When the P interstitial (Pᵢ) in orthorhombic yttrium(III) fluoride is calculated with HSE, the nearest-neighbour distance dNN of P (neighbour: Y), charge -4 is 2.70 Å and the nearest-neighbour distance dNN of P (neighbour: Y), charge -5 is 2.66 Å.